When Cu$_{4}$GaZr (#216) is calculated with HSE (remark: without LO-TO splitting), the top zone-centre optical mode is 324 cm⁻¹.